Ba₂GeSe in Cmcm | hybrid DFT (HSE06) | calculated E_g: 0.00 eV